Calculated properties

compound; case; theory; result
1st intermediate of Si-O cleavage by aq. OH⁻ (SiF3-OSi(OH)3, cluster model for SiO2); "4 further explicit waters, etchant at 1 mol/L, associative path; at this point: adduct"; ωB97M-V/SMD//B3LYP-D4; "Si-O Wiberg bond order (bond to the leaving group) 0.73; intrinsic atomic orbital charge on the central Si 2.04 e; intrinsic atomic orbital charge on the leaving O -1.03 e"
the second transition state in the aqueous cleavage of the Si-O bond of SiF3-OAl(OH)2(H2O) (a cluster model of a silicate of Al) by water (helped by H3PO4); "3 further explicit waters, etchant at 1 mol/L, associative path; at this point: Si-O forms and H transfer"; ωB97M-V/SMD//B3LYP-D4; "Si-O Wiberg bond order (bond to the leaving group) 0.61; intrinsic atomic orbital charge on the central Si 1.96 e; intrinsic atomic orbital charge on the leaving O -0.97 e; Si-O Wiberg bond order (forming bond) 0.16"
the first transition state in the aqueous cleavage of the Si-O bond of Si(OSiH3)(OH)F-OSiH3 (a cluster model of SiO2) by H3PO4 with H3O⁺; "3 further explicit waters, etchant at 1 mol/L, its parts already together, associative path; at this point: Si-O forms"; ωB97M-V/SMD//B3LYP-D4; "Si-O Wiberg bond order (bond to the leaving group) 0.70; intrinsic atomic orbital charge on the central Si 1.94 e; intrinsic atomic orbital charge on the leaving O -1.02 e; Si-O Wiberg bond order (forming bond) 0.23"
the first transition state in the aqueous cleavage of the Si-O bond of SiH2(GeH3)-OH (a cluster model of SiGe) by HF; "3 further explicit waters, etchant at 1 mol/L, associative path; at this point: Si-F forms and 2 H transfers"; ωB97M-V/SMD//B3LYP-D4; "Si-O Wiberg bond order (bond to the leaving group) 0.55; intrinsic atomic orbital charge on the central Si 0.94 e; intrinsic atomic orbital charge on the leaving O -0.92 e; Si-F Wiberg bond order (forming bond) 0.31"
first transition state in the aqueous cleavage of the Si-O bond of Si(CH3)(OH)2-OSiH3 (a cluster model of a low-k organosilicate) by acid hydrolysis with H3O⁺; "no further explicit waters, etchant at 1 mol/L, associative path; at this point: Si-O forms"; ωB97M-V/SMD//B3LYP-D4; "Si-O Wiberg bond order (bond to the leaving group) 0.46; intrinsic atomic orbital charge on the central Si 1.84 e; intrinsic atomic orbital charge on the leaving O -0.80 e; Si-O Wiberg bond order (forming bond) 0.08"
fourth transition state (TS4) of HF attack on the Si-O bond of the SiO2 model cluster SiF3-OSiH3 in water; "4 further explicit waters, etchant at 1 mol/L, associative path; at this point: Si-O breaks"; ωB97M-V/SMD//B3LYP-D4; "Si-O Wiberg bond order (bond to the leaving group) 0.03; intrinsic atomic orbital charge on the central Si 2.07 e; intrinsic atomic orbital charge on the leaving O -0.92 e"
second transition structure along the aqueous pathway for H3PO4-facilitated Si–O scission by water in SiO2 modeled as a Si(OSiH3)2(OH)-OH cluster; "3 further explicit waters, etchant at 1 mol/L, associative path; at this point: Si-O breaks and 2 H transfers"; ωB97M-V/SMD//B3LYP-D4; "Si-O Wiberg bond order (bond to the leaving group) 0.48; intrinsic atomic orbital charge on the central Si 1.89 e; intrinsic atomic orbital charge on the leaving O -0.77 e"
TS3, acid (H3O⁺) hydrolysis of the Si-O bond of Si(OH)2F-OSi(OH)3 (SiO2 cluster), aq.; "2 further explicit waters, etchant at 1 mol/L, associative path; at this point: Si-O breaks and H transfer"; ωB97M-V/SMD//B3LYP-D4; "Si-O Wiberg bond order (bond to the leaving group) 0.28; intrinsic atomic orbital charge on the central Si 1.97 e; intrinsic atomic orbital charge on the leaving O -0.83 e"
third intermediate (INT3) in the aqueous H3PO4 cleavage of the Si-O bond of SiF3-OSi(OH)3, a cluster model of SiO2; "4 further explicit waters, etchant at 1 mol/L, associative path; at this point: adduct"; ωB97M-V/SMD//B3LYP-D4; "Si-O Wiberg bond order (bond to the leaving group) 0.39; intrinsic atomic orbital charge on the central Si 1.96 e; intrinsic atomic orbital charge on the leaving O -0.85 e"
the second transition state in the aqueous cleavage of the Si-O bond of Si(OH)3-OH by HF2⁻; "6 further explicit waters, etchant at 1 mol/L, associative path; at this point: H transfer"; ωB97M-V/SMD//B3LYP-D4; "Si-O Wiberg bond order (bond to the leaving group) 0.53; intrinsic atomic orbital charge on the central Si 1.91 e; intrinsic atomic orbital charge on the leaving O -0.83 e"
the second transition state in the aqueous cleavage of the Si-O bond of Si(OH)3-OAs(OH)2 (a cluster model of arsenic-doped oxide) by H2PO4⁻; "3 further explicit waters, etchant at 1 mol/L, associative path; at this point: Si-O breaks and H transfer"; ωB97M-V/SMD//B3LYP-D4; "Si-O Wiberg bond order (bond to the leaving group) 0.38; intrinsic atomic orbital charge on the central Si 1.86 e; intrinsic atomic orbital charge on the leaving O -0.86 e"
second transition state in the aqueous cleavage of the Si-O bond of SiH(SiH3)2-OH (a cluster model of silicon) by water; "3 further explicit waters, in pure water, associative path; at this point: H transfer"; ωB97M-V/SMD//B3LYP-D4; "Si-O Wiberg bond order (bond to the leaving group) 0.54; intrinsic atomic orbital charge on the central Si 0.78 e; intrinsic atomic orbital charge on the leaving O -0.74 e"